Simulation summary

With HISS, we obtain for YCu4 (space group I4/mmm) a density of states within about 0.2 eV of the Fermi level of 0.326 states/eV per atom.
Calculations on VNbSb4 (space group Cm, no. 8) with DFT-PBEsol yield a density of states within about 0.2 eV of the Fermi level of 0.215 states/eV per atom, a shear modulus (Hill average) of 73.49 GPa, a Young's modulus (Hill average) of 178.8 GPa, a Poisson's ratio (Hill average) of 0.217, a longitudinal speed of sound in a polycrystal of 4.971 km/s and a transverse speed of sound in a polycrystal of 2.989 km/s.
Calculations on the (001) surface plane of Zn3NiPt (space group C2/c, no. 15) (6.4 Å thick layer) with SG4 yield a density of states within about 0.2 eV of the Fermi level of 0.486 states/eV per atom.
Calculations on the (110) surface plane of NiPt5Co4 (space group P4/mmm, no. 123) (7.5 Å thick layer) with AM05 yield a density of states within about 0.2 eV of the Fermi level of 1.530 states/eV per atom, a spin polarisation near the Fermi level of -60.37 % and a largest spin moment on one atom of 2.025 μB.
With DFT (LDA), we obtain for Sn2Ti2Sc2N (space group I4/mmm, no. 139) a density of states within about 0.2 eV of the Fermi level of 0.783 states/eV per atom.
With DFT-HSE06, we obtain for a slab cut parallel to the (100) plane of SnPd2Ti (approximately 8 Å in thickness, {110}-oriented in the parent tetragonal frame, nickel in place of the outermost palladium) a density of states within about 0.2 eV of the Fermi level of 0.370 states/eV per atom, a spin polarisation near the Fermi level of 27.55 % and a largest spin moment on one atom of 1.458 μB.
With HISS, we obtain for the (110) surface of Ti5Ru4Zn (space group P4/mmm) (8.6 Å film) a density of states within about 0.2 eV of the Fermi level of 0.442 states/eV per atom.
Calculations on the (111) surface plane of Al2Y6C (space group Fm-3m, no. 225) (11.1 Å thick layer) with DFT-HSE06 yield a density of states within about 0.2 eV of the Fermi level of 0.490 states/eV per atom.
Calculations on a (10-10) film of Ti2NiAl3 (about 9 Å thick (on the ordered crystal's own axes)) with WC yield a density of states within about 0.2 eV of the Fermi level of 1.005 states/eV per atom, a spin polarisation near the Fermi level of -4.85 % and a largest spin moment on one atom of 0.568 μB.
With DFT-PBEsol, we obtain for the (010) surface plane of double perovskite MnCoY2O6 (5.6 Å thick layer) a density of states within about 0.2 eV of the Fermi level of 0.436 states/eV per atom, a spin polarisation near the Fermi level of -86.33 % and a largest spin moment on one atom of 2.980 μB.
With DFT-PBEsol, we obtain for the (0001) surface plane of AlTaSi (space group P3212, no. 153) (13.5 Å thick layer) a density of states within about 0.2 eV of the Fermi level of 0.506 states/eV per atom.
Calculations on ordered Ta0.75Nb0.25P (space group Imm2, no. 44) with DFT-PBEsol yield a density of states within about 0.2 eV of the Fermi level of 0.162 states/eV per atom, a shear modulus (Hill average) of 131.1 GPa, a Young's modulus (Hill average) of 325.9 GPa, a Poisson's ratio (Hill average) of 0.243, a longitudinal speed of sound in a polycrystal of 6.164 km/s and a transverse speed of sound in a polycrystal of 3.589 km/s.
With DFT-r2SCAN, we obtain for a slab cut parallel to the (0001) plane of Al3Ti4 (~11 Å thick, outermost Al replaced by In) (remark: doubtful: the cells may be in different spin or electronic states, so their differences needn't come from the stated change) a density of states within about 0.2 eV of the Fermi level of 0.659 states/eV per atom.
Calculations on the (010) surface plane of BiLa6Se5 (space group C2/m, no. 12) (6.5 Å thick layer) with DFT (LDA) yield a density of states within about 0.2 eV of the Fermi level of 0.561 states/eV per atom.
With DFT-r2SCAN, we obtain for the (11-20) surface of AgAl6 (space group R-3m) (5.7 Å film) (remark: doubtful) a density of states within about 0.2 eV of the Fermi level of 0.430 states/eV per atom.
With r2SCAN+SOC, we obtain for the (11-20) surface plane of WNbTa2C2 (space group P3m1, no. 156) (6.2 Å thick layer) a density of states within about 0.2 eV of the Fermi level of 0.682 states/eV per atom.
With DFT-HSE06, we obtain for the (100) surface plane of NiZrGe (space group Pnma, no. 62) (13.0 Å thick layer) a density of states within about 0.2 eV of the Fermi level of 0.273 states/eV per atom.
Calculations on the (001) surface of Mn2Pd6Ag (space group C2/m) (7.8 Å film) with r2SCAN+rVV10 (remark: not the ground state) yield a density of states within about 0.2 eV of the Fermi level of 0.581 states/eV per atom, a spin polarisation near the Fermi level of -26.01 % and a largest spin moment on one atom of 4.335 μB.
With DFT (LDA), we obtain for the (110) surface of Zr5Zn4Ga (space group P4/mmm) (6.5 Å film) a density of states within about 0.2 eV of the Fermi level of 1.024 states/eV per atom.
Calculations on a sheet of MoReS3Te (space group Pm) (5 layers) with HISS (remark: doubtful: the cells may differ in a second way, such as a distortion that only some of them made, so their differences needn't come from the stated change) yield a density of states within about 0.2 eV of the Fermi level of 0.452 states/eV per atom.
Calculations on the (10-10) surface plane of Al2C (space group P63/mmc, no. 194) (13.5 Å thick layer) with DFT-PBEsol yield a density of states within about 0.2 eV of the Fermi level of 0.073 states/eV per atom.
Calculations on the (110) surface plane of AlHfC2 (space group P4/mmm, no. 123) (9.0 Å thick layer) with r2SCAN+SOC (remark: doubtful) yield a density of states within about 0.2 eV of the Fermi level of 0.548 states/eV per atom.
Calculations on the (11-20) surface plane of InAuAg2 (space group P3m1, no. 156) (4.5 Å thick layer) with WC (remark: doubtful) yield a density of states within about 0.2 eV of the Fermi level of 0.418 states/eV per atom.
With r2SCAN+SOC, we obtain for the (100) surface of YRhAu2 (space group I-4m2) (12.5 Å film) a density of states within about 0.2 eV of the Fermi level of 0.389 states/eV per atom.